First-principles data

Q: What does harmonic transition-state theory on r2SCAN+rVV10//rev-vdW-DF2 give for C2H5(ads) → CH3CH(ads) + H(ads) on the Rh(111) surface (remark: the same calculation in rev-vdW-DF2 missed its lab check on barriers; the slab's lower magnetic state isn't used)?
A: The log10 of the forward rate constant in s⁻¹ at 200 °C is 11.0, the log10 of the forward rate constant in s⁻¹ at 300 °C is 11.2, the log10 of the forward rate constant in s⁻¹ at 400 °C is 11.4 and the log10 kb (s⁻¹ per site, unit coverages) at 300 °C is 6.4.

Task: estimate the harmonic transition-state theory on rev-vdW-DF2 result for the reaction H2O* + Br* → HBr* + OH* on Mo(110) (remark: this method missed its lab check on barriers).
Answer: log10(kf/s⁻¹) at 200 °C, per site at unit coverages -0.4, log10(kf/s⁻¹) at 300 °C, per site at unit coverages 1.9, log10(kf/s⁻¹) at 400 °C, per site at unit coverages 3.5 and log10 kb (s⁻¹ per site, unit coverages) at 300 °C 11.3

Task: estimate the harmonic transition-state theory on optB88-vdW//rev-vdW-DF2 result for MoBr4* + Si* → MoBr3* + SiBr* on Si-terminated tetragonal MoSi2(112) (remark: the same calculation in rev-vdW-DF2 missed its lab check on barriers; a lower path, on which other bonds change too, may exist).
Answer: log10(kf/s⁻¹) at 200 °C, per site at unit coverages 3.0, log10(kf/s⁻¹) at 300 °C, per site at unit coverages 4.7 and log10(kf/s⁻¹) at 400 °C, per site at unit coverages 5.8

Task: estimate the harmonic transition-state theory on RPBE//rev-vdW-DF2 result for the reaction AlCl2F* → AlClF* + Cl* on Al-terminated Al3Ta(110).
Answer: log10 of the forward rate constant in s⁻¹ at 200 °C 7.4, log10 of the forward rate constant in s⁻¹ at 300 °C 8.4, log10 of the forward rate constant in s⁻¹ at 400 °C 9.1, log10 kb (s⁻¹ per site, unit coverages) at 300 °C 12.1 and log10 of the reactive uptake coefficient per gas-surface collision at T = 300 °C 0.0

Task: estimate the harmonic transition-state theory on rev-vdW-DF2 result for the step in which adsorbed Ir(CH3)(CO)3 and adsorbed H react to give adsorbed Ir(CO)3 and adsorbed CH4 on Al/Ir-terminated IrAl(110) (remark: this method missed its lab check on barriers).
Answer: log10(kf/s⁻¹) at 200 °C, per site at unit coverages 2.3, log10(kf/s⁻¹) at 300 °C, per site at unit coverages 4.2, log10(kf/s⁻¹) at 400 °C, per site at unit coverages 5.5 and log10 kb (s⁻¹ per site, unit coverages) at 300 °C 1.5

Q: What does harmonic transition-state theory on rev-vdW-DF2 give for SiBr3CH3* → SiBr3* + CH3* on Si-terminated C54-TiSi2(111) (remark: this method missed its lab check on barriers)?
A: The log10 of the forward rate constant in s⁻¹ at 200 °C is -6.8, the log10 of the forward rate constant in s⁻¹ at 300 °C is -3.2, the log10 of the forward rate constant in s⁻¹ at 400 °C is -0.7, the log10 kb (s⁻¹ per site, unit coverages) at 300 °C is -6.7 and the log10 of the reactive uptake coefficient per gas-surface collision at T = 300 °C is -16.4.

Task: estimate the harmonic transition-state theory on optB88-vdW//rev-vdW-DF2 result for the reaction CH3C(CH3)OH* → CH3C(CH3)O* + H* on Ru(0001) (remark: the same calculation in rev-vdW-DF2 missed its lab check on barriers).
Answer: log10 of the forward rate constant in s⁻¹ at 200 °C 7.0, log10 of the forward rate constant in s⁻¹ at 300 °C 8.1, log10 of the forward rate constant in s⁻¹ at 400 °C 8.9 and log10 kb (s⁻¹ per site, unit coverages) at 300 °C 2.2

Q: What does harmonic transition-state theory on r2SCAN+rVV10//rev-vdW-DF2 give for hydrogen abstraction from H2O* by acac*, yielding OH* and Hacac*, on Ir(211) (Hacac: acetylacetone (enol), acac: acetylacetonate) (remark: the same calculation in rev-vdW-DF2 missed its lab check on barriers)?
A: The log10(kf/s⁻¹) at 200 °C, per site at unit coverages is 9.3, the log10(kf/s⁻¹) at 300 °C, per site at unit coverages is 9.8, the log10(kf/s⁻¹) at 400 °C, per site at unit coverages is 10.1 and the log10 kb (s⁻¹ per site, unit coverages) at 300 °C is 10.1.

Task: estimate the harmonic transition-state theory on r2SCAN+rVV10//rev-vdW-DF2 result for the reaction CoCl* + H* → Co* + HCl* on Si-terminated CoSi2(111) precovered with 8.1 Cl per nm² (periodic surface cell of 1.12 square nanometres) (remark: the same calculation in rev-vdW-DF2 missed its lab check on clean surfaces' barriers; the layer rearranges into a higher form than its reference, and a lower one may exist; the surface itself rearranges; only an estimate, as no saddle converged; may be too fast, as any rise to the separated fragments isn't counted).
Answer: log10(kf/s⁻¹) at 200 °C, per site at unit coverages -5.0, log10(kf/s⁻¹) at 300 °C, per site at unit coverages -1.8 and log10(kf/s⁻¹) at 400 °C, per site at unit coverages 0.5

Q: What does harmonic transition-state theory on RPBE//rev-vdW-DF2 give for the reaction AlCl2* → AlCl* + Cl* on Cu(111)?
A: The log10 of the forward rate constant in s⁻¹ at 200 °C is 8.2, the log10 of the forward rate constant in s⁻¹ at 300 °C is 8.9, the log10 of the forward rate constant in s⁻¹ at 400 °C is 9.5 and the log10 kb (s⁻¹ per site, unit coverages) at 300 °C is 12.0.

Task: estimate the harmonic transition-state theory on rev-vdW-DF2 result for the reaction Mo((CH3)3CNH)((CH3)3CN)(NH3)* → Mo((CH3)3CNH)((CH3)3CN)(NH2)* + H* on Mo/N-terminated β-Mo2N(001) (remark: this method missed its lab check on barriers; the program warned about an electronic state; the barrier may be too low, as DFT didn't follow the whole path).
Answer: log10 of the forward rate constant in s⁻¹ at 200 °C 5.5, log10 of the forward rate constant in s⁻¹ at 300 °C 6.7, log10 of the forward rate constant in s⁻¹ at 400 °C 7.5 and log10 kb (s⁻¹ per site, unit coverages) at 300 °C 0.6

Q: What does harmonic transition-state theory on RPBE//rev-vdW-DF2 give for the reaction Ir(cyclo[C(CHCH3)CHCHCHCH])* → Ir* + cyclo[C(CHCH3)CHCHCHCH]* on Si-terminated IrSi(011) (axes b < a < c) (remark: the saddle is mainly another motion than the bond's breaking)?
A: The log10 of the forward rate constant in s⁻¹ at 200 °C is -6.9, the log10 of the forward rate constant in s⁻¹ at 300 °C is -3.4, the log10 of the forward rate constant in s⁻¹ at 400 °C is -1.0 and the log10 kb (s⁻¹ per site, unit coverages) at 300 °C is 11.8.